| compound | space group | case | method | remark | result |
|---|---|---|---|---|---|
| surface reaction CH3CH(CH3)CH2CH(CH3)CH3_ads → CH3CH(CH3)CH2C(CH3)CH3_ads + H_ads on single-crystal Ru(10-15) | - | - | optB88-vdW//rev-vdW-DF2 | the same calculation in rev-vdW-DF2 missed its lab check | activation barrier from the adsorbed reactant 0.65 eV; energy of the transition state relative to the gas-phase reactant -0.47 eV |
| α-cristobalite SiO2(101) with 4.9 single silanols per nm² | - | etch step (*O)3HfF + HCl(g) → (*O)2HfClF···*OH (HCl adding across the Hf-O back bond; Hf in place of the reacting Si atom), 1.63 nm² cell | HSE06-D3(BJ)//r²SCAN+rVV10 | - | theoretical gap of the thin slab with its surface states (before the step) 7.66 eV; highest occupied level of the slab (before the step, relative to vacuum) -9.11 eV; lowest unoccupied level of the slab (before the step, relative to vacuum) -1.45 eV; theoretical gap of the thin slab with its surface states (at the transition state) 7.69 eV; theoretical gap of the thin slab with its surface states (with the products adsorbed) 7.34 eV |
| wurtzite AlN with 33.3% Gd on the cation sublattice | - | no applied stress, one SQS realization with cell contents Al32Gd16N48, uniformly poled (one domain) | HSE | not checked against measurements | elastic constant C11 246 GPa; elastic constant C12 125 GPa; elastic constant C13 117 GPa; elastic constant C33 235 GPa; elastic constant C44 70 GPa |
| clean Si(001)-2×1, strained by +1.5% in its plane | - | reaction SiH2Cl2(g) → SiH2Cl* + Cl* (dissociative adsorption; the two halves go to the two atoms of one dimer) at whichever two nearby dimer atoms give the lowest path (bare Si and bare Si), 2.44 nm² cell | RPBE//r²SCAN+rVV10 | not checked against measurements | adsorption energy before reaction (negative if bound) 0.12 eV; reaction energy (from the separated reactants to the product) -1.59 eV |
| gas-phase reaction Sc(SMe)3 → Sc(SMe)2 + SMe | - | - | PBE0-D3(BJ) | - | Sc-S distance to the leaving ligand in the reactant 2.393 Å; total Wiberg-Mayer bond order to the leaving ligand 0.93; relaxed force constant of the bond that breaks 162 N/m; Bader charge on the leaving ligand in the reactant -0.63 e; electronic dissociation energy to unrelaxed fragments 384 kJ/mol |
| gas-phase dissociation IrCp(chd)⁺ → IrCp⁺ + chd | - | chd: 1,3-cyclohexadiene | ωB97M-V//ωB97X-D3(BJ) | not checked against measurements | dissociation energy at 0 K 4.41 eV |
| wurtzite AlN | - | N on the Al site (NAl), most stable geometry for each charge state | DD-r²SCAN | not checked against measurements | lowest principal value of the elastic dipole (positive if it expands the crystal) (charge 0) -14.2 eV; middle principal value of the elastic dipole (positive if it expands the crystal) (charge 0) -13.9 eV; highest principal value of the elastic dipole (positive if it expands the crystal) (charge 0) 4.1 eV |
| O-deficient site (V_O) with 2 H added, close to the a-Al2O3/a-InGaZn4O7 interface | - | a-Al2O3 side of interface 2, d = 0.4 Å | r²SCAN | one site in one model; a metastable level in HSE06; includes a wider rearrangement of the stack; the same calculation in HSE06 missed its lab check | transition level above valence band of amorphous InGaZn4O7 (+1/0) 0.61 eV |
| gas-phase reaction GeCl2(NHMe2) → GeCl2 + HNMe2 | - | - | ωB97M-V//PBE0-D3(BJ) | not checked against measurements | bond dissociation enthalpy at 298 K 111.2 kJ/mol; Gibbs energy of reaction at 298 K and 1 bar 62 kJ/mol; Gibbs energy of reaction at 500 K and 1 bar 27 kJ/mol; Gibbs energy of reaction at 700 K and 1 bar -7 kJ/mol |
| Cu/1H-MoS2 free-standing monolayer with two adjacent top-face S monovacancies (one Cu atom) | - | activated state for permeation through the membrane | r²SCAN+rVV10 | - | height above the sheet's mid-plane -0.29 Å; Bader charge of Cu 0.09 e; Hirshfeld moment of Cu 0.14 μB; net spin moment 1 μB; shortest Cu-S distance 2.17 Å; shortest Cu-Mo distance 2.34 Å |
| SiBr2CH3(ads) → CH3(ads) + SiBr2(ads) on NbSi2(10-12) with Si termination | - | - | optB88-vdW//rev-vdW-DF2 | the same calculation in rev-vdW-DF2 missed its lab check | activation barrier from the adsorbed reactant 1.08 eV |
| gas-phase dissociation Co(CO)2(NO)(CNMe)⁺ → Co(CO)(NO)(CNMe) + CO⁺ | - | CNMe: methyl isocyanide | ωB97M-V//ωB97X-D3(BJ) | not checked against measurements; spin-contaminated | dissociation energy at 0 K 8.66 eV |
| Mo(110)-(2×1) with 0.5 ML of O in threefold hollow sites | - | Mo atom (bonded to 2 O and 2 Cl, and to O and Mo of the surface) of intact adsorbed MoO2Cl2, 0.89 nm⁻² coverage | r²SCAN+rVV10 | partly dissociated, with a bond stretched by over 18% | shortest bond length Mo-O 1.79 Å; longest bond length Mo-O 2.07 Å; shortest bond length Mo-Cl 2.26 Å; longest bond length Mo-Cl 2.27 Å; bond length Mo-O (to the surface) 2.10 Å; bond length Mo-Mo (to the surface) 2.63 Å |
| the gas-phase ion-pair formation e⁻ + Ni(CO)(PH3) → Ni(PH3)⁻ + CO⁺ + e⁻ | - | - | CCSD(T)//ωB97X-D3(BJ) | not checked against measurements; some of this molecule's thresholds have a large triples correction | thermochemical threshold energy at 0 K 16.20 eV |
| otherwise clean Si0.5Ge0.5(001)-2×1, strained to the lattice of Si (−2.0%) | - | reaction PH2* → PH* + H* (decomposition of an adsorbed fragment; the group's H moves to a surface Si atom that is two bonds from its site, and its P atom bonds to a surface Ge atom that is two bonds from its site) at the two atoms of one dimer (Si-PH2 and Si-H), 2.36 nm² cell | transition-state theory on r²SCAN+rVV10 | this method missed its lab check on barriers; a state with two lone dangling bonds may have a lower, spin-polarized form; one random arrangement of the alloy; the reference surface relaxed to a lower form | log10 of the rate constant of crossing the barrier in s⁻¹ (400 °C) 6.4; log10 of the rate constant of crossing the barrier in s⁻¹ (600 °C) 7.8; log10 of the rate constant of crossing the barrier in s⁻¹ (800 °C) 8.7; log10 of the rate constant of crossing the barrier in s⁻¹ (1000 °C) 9.4 |
| cobalt–indium neutral-atom pair in isolation | - | for the lowest-energy unrestricted determinant found | scalar-relativistic r²SCAN | spin-contaminated, so the true ground state's may differ | net number of unpaired spins (0.3 Å apart) 0.00; net number of unpaired spins (0.45 Å apart) 2; net number of unpaired spins (1.4 Å apart) 0.00; net number of unpaired spins (1.8 Å apart) 2 |
| gaseous GaMe3(NMe3) | - | name: trimethyl(trimethylamine)gallium | binary-encounter-Bethe (BEB) theory on Hartree-Fock orbitals with an ωB97M-V threshold | not checked against measurements | total electron-impact ionization cross section at 10 eV 0.443 Å²; total electron-impact ionization cross section at 12 eV 1.21 Å²; total electron-impact ionization cross section at 15 eV 2.93 Å²; total electron-impact ionization cross section at 20 eV 7.84 Å²; total electron-impact ionization cross section at 30 eV 15.1 Å²; total electron-impact ionization cross section at 50 eV 21.3 Å² |
| junction of two bcc W(110) electrodes separated by Si at 3.5 atoms per nm² | - | listed in order from bottom to top, close-packed rows aligned in plane | RPBE | the same calculation in r2SCAN missed its lab check; an idealized interface; the parted faces rebuild | work of separation (at the weakest cut) 5.28 J/m² |
| β-Si3N4(0001) terminated with 6.0 NH2/nm² and 6.0 NH/nm² | - | etch step (*N)2SiF2 + H2(g) → (*N)SiHF2 + *NH (H2 breaking the Si-N back bond; once the site has reacted with 1 HF; the site also has a dative bond to *NH2), 1.50 nm² supercell | ωB97M-V//r²SCAN+rVV10 with a CCSD(T) cluster correction | r2SCAN+rVV10 missed its lab check on barriers; other bonds change too | reverse barrier 1.92 eV |
| gaseous HfF4(py) | - | name: tetrafluoro(pyridine)hafnium | ωB97M-V//ωB97X-D3(BJ) | not checked against measurements | vertical ionization energy 10.63 eV; adiabatic ionization energy (the cation is in loosely held pieces) 10.03 eV; vertical electron affinity 0.39 eV; adiabatic electron affinity 1.04 eV; anion vertical detachment energy 1.67 eV |
| heterophase boundary joining fcc Ir(111) to B20-structured CoSi(001) | - | bottom-up sequence, lattice matching 15:5 (surface cells), largest strain 1%, in-plane rotation of close-packed rows 3° per successive crystal | RPBE | the same calculation in r2SCAN missed its lab check; an idealized interface | work of adhesion (between the lower Ir and the upper CoSi) 2.94 J/m² |
| an extra O atom in amorphous W4N | - | in one cell, at the most stable site, with nearby atoms W 2.05, W 2.06, W 2.10, W 2.16 Å away, without zero-point energy | r²SCAN | not checked against measurements; a learned potential made the glass | solution energy at the most stable site (per atom, from triplet O2 gas) -2.94 eV |
| a-Ta2O5 with a surface OH coverage of 4.7 per nm² | - | MoCl5 adsorbed on a full inhibitor layer of ethanol (bound by EtOH + OH* → C2H5O* + H2O; 4.7 per nm²), surface cell area 1.27 nm² | HSE06-D3(BJ)//r²SCAN+rVV10 | not checked against measurements; it binds more strongly between the inhibitors; one patch of a glass that a learned potential made; the slab has a lower form | molecular adsorption energy (negative if bound) -0.66 eV |
| TiN(100) (clean surface) | - | trichloro(propyl)silane adsorbed, surface cell area 1.16 nm² | r²SCAN+rVV10 | not checked against measurements | molecular adsorption energy (negative if bound) -1.91 eV |
| InGaZnO4 | P2/m | Ag atom occupying a Ga lattice site (AgGa), Ga and Zn ordered in rows, charge +1, spin 1/2, about Cs symmetry, nucleus: Ga with 5 O at 1.89 to 2.14 Å, 2.14 Å from the atom with the most spin | HSE | the isotropic part lacks core polarization | principal ⁶⁹Ga hyperfine value (smallest in size) -45.1 MHz; principal ⁶⁹Ga hyperfine value (middle in size) -45.8 MHz; principal ⁶⁹Ga hyperfine value (largest in size) -46.6 MHz |
| corundum (Al2O3) | - | Ru atom occupying an Al lattice site (RuAl), most stable geometry for each charge state | DD-r²SCAN | the supercell may bias an open shell's anisotropy; not checked against measurements | lowest principal value of the elastic dipole (positive if it expands the crystal) (charge +1, Fermi level at the valence band top) 6.2 eV; middle principal value of the elastic dipole (positive if it expands the crystal) (charge +1, Fermi level at the valence band top) 8.8 eV; highest principal value of the elastic dipole (positive if it expands the crystal) (charge +1, Fermi level at the valence band top) 15.6 eV |
| initially bare Au(100), after adsorbing 8.9 Br per nm² | - | reaction HBr(g) → Br(surface) + 1/2 H2(g), 1.34 nm² cell | rev-vdW-DF2//r²SCAN+rVV10 | r2SCAN+rVV10 missed its lab check; a rebuilt layer, which a real surface needn't reach | mean reaction energy (from zero up to this coverage) -0.48 eV |
| NiSi | Pnma | B randomly substituted for Si, 6% of Si sites, equivalent to 3.1 per 100 total lattice sites, no thermal vibrations, isotropic average | r²SCAN + Kubo-Greenwood on PBEsol geometries | not checked against measurements; the extrapolation to zero broadening is over 20% unsure | residual resistivity 10.8 μΩ cm; residual resistivity per defect concentration 3.5 μΩ cm per % of sites |
| the aqueous cleavage of the Si-O bond of Si(CH3)3-OSiH3 (a cluster model of a low-k organosilicate) by HF with H3PO4 | - | 3 further explicit waters, etchant at 1 mol/L, its parts already together, direct path with no adduct | ωB97M-V/SMD//B3LYP-D4 | this method missed its lab check; the change with temperature is unreliable | Gibbs energy barrier at 80 °C (largest rise from the reactants or any minimum reached first) 111.0 kJ/mol; log10 of the Eyring rate per bond in s⁻¹ (80 °C, 1 mol/L of preassociated etchant) -3.5; Gibbs energy barrier at 160 °C (largest rise from the reactants or any minimum reached first) 127.6 kJ/mol; log10 of the Eyring rate per bond in s⁻¹ (160 °C, 1 mol/L of preassociated etchant) -2.4 |
| HCl adsorbed on bare rutile GeO2(110) | - | coverage 0.93 per nm², reacted: split into Cl (on Ge) and H (on O), 1 Cl-H bond opened | HSE06-D3//r²SCAN+rVV10 | not checked against measurements; depends on the slab's thickness | reactive adsorption energy from the gas (negative if exothermic) -1.86 eV |
| single Sn atom on freestanding 1T-SnS2 monolayer with two S vacancies at nearest sites on opposite faces | - | - | r²SCAN+rVV10 | this method missed its lab check | binding energy (at its deepest site, against the free atom, positive if bound) 3.56 eV; energy relative to the free atom (at the transition state for passing through) -1.48 eV; energy relative to bulk Sn (at its deepest site) -0.17 eV; energy relative to bulk Sn (at the transition state for passing through) 1.91 eV; energy relative to an adatom on the pristine sheet (at its deepest site) -1.22 eV; energy relative to an adatom on the pristine sheet (at the transition state for passing through) 0.86 eV |
| Zr(NMe2)4 adsorbed on hydroxylated rutile SnO2(110), with 4.7 terminal OH and 4.7 bridging OH per nm² | - | not dissociated, surface concentration 0.78E14 cm-2 | r²SCAN+rVV10 | the gap nearly closes, so it's sensitive to the cell and method; at best metastable, as a reacted form is lower in r2SCAN+rVV10 | nonlocal dispersion term of the adsorption energy -0.75 eV |